Computed values

Task: estimate the r2SCAN+U result for Li₂CrTiO₄ [Pnma].
Answer: density of states effective mass for electrons 1.2 m₀, N_C (300 K) 3.5e+19 per cm³, E(next same-spin CB) − E(lowest CB) 0.04 eV, opposite-spin CB edge relative to the overall CB minimum 0.55 eV, hole mass 4.7 m₀ and hole density-of-states effective mass 4.6 m₀